- UAl3C3 (P6_3/mmc): r²SCAN real part of the dielectric function at 633 nm 10, imaginary part of the dielectric function at 633 nm 7.4
- Al2O3 (Pbca): r²SCAN ΔEf -3.26 eV/atom; vs measured: Al2O3 (α, R-3c): formation enthalpy -1675.7 kJ/mol, or -3.4735 eV/atom
- C12H18Mn3N4O18 (P-1): r2SCAN+U+rVV10 second-order elastic constant C24 3.4 GPa, second-order elastic constant C25 -2.3 GPa, second-order elastic constant C26 15.0 GPa, second-order elastic constant C34 -1.8 GPa, second-order elastic constant C35 -15.4 GPa, second-order elastic constant C36 1.9 GPa
- Nb3WMo8 (Immm): r²SCAN 450 nm reflectance 60 %, 550 nm reflectance 56 %, 633 nm reflectance 59 %, 650 nm reflectance 60 %
- YSc5Rh4 (P4/mmm): r²SCAN 450 nm reflectance 37 %, 550 nm reflectance 46 %, 633 nm reflectance 53 %, 650 nm reflectance 54 %
- Sc3Ir4Sn (R-3m): r²SCAN electronic DOS at the Fermi energy 0.39 per eV per atom
- Ca2LaSnN (P4/mmm): r²SCAN K0 66 GPa
- Cd2ScNbO6 (P2_1/c): r²SCAN volume per atom 12.0 Å^3/atom